Calculated properties

transition-state theory on r2SCAN+rVV10 predicts that the reaction CH3* + H* → CH4(g) (recombinative desorption) at neighbouring atoms of two dimers in one row (Si-CH3 and Si-H) on otherwise hydrogen-terminated Si(001) 2x1 surface (slab model with a 2.36 nm² lateral cell) (remark: this method missed its lab check on barriers; a state with two lone dangling bonds may have a lower, spin-polarized form) has a lg(k/s⁻¹) at 400 °C of -9.2, a lg(k/s⁻¹) at 600 °C of -4.1, a lg(k/s⁻¹) at 800 °C of -0.8 and a lg(k/s⁻¹) at 1000 °C of 1.4.

transition-state theory on rev-vdW-DF2//r2SCAN+rVV10 predicts that the reaction O-H* + O-Mg(C5H5)* → (O)2Mg* + CpH (later ligand exchange; following O-H* + MgCp2 → O-Mg(C5H5)* + CpH; the grafted Mg is bonded to one O and one OH of the surface) on amorphous SiO$_{2}$ with 4.1 OH/nm² (slab model with a 1.45 nm² lateral cell) (remark: r2SCAN+rVV10 missed its lab check on barriers; one patch of a glass that a learned potential made; the products lie above the transition state) has a lg(k/s⁻¹) at 100 °C of 7.9, a lg(k/s⁻¹) at 200 °C of 8.9, a lg(k/s⁻¹) at 300 °C of 9.6 and a lg(k/s⁻¹) at 400 °C of 10.1.

transition-state theory on ωB97M-V//r2SCAN+rVV10 gives the reaction H* + Br* → HBr(g) (recombinative desorption) at the two atoms of one dimer (Si-H and Ge-Br) on otherwise hydrogen-terminated Si(001) 2x1 surface (slab model with a 2.36 nm² lateral cell) (remark: r2SCAN+rVV10 missed its lab check on barriers; the products lie above the transition state; the saddle may be that of another motion) a lg(k/s⁻¹) at 400 °C of -4.6, a lg(k/s⁻¹) at 600 °C of -0.2, a lg(k/s⁻¹) at 800 °C of 2.5 and a lg(k/s⁻¹) at 1000 °C of 4.4.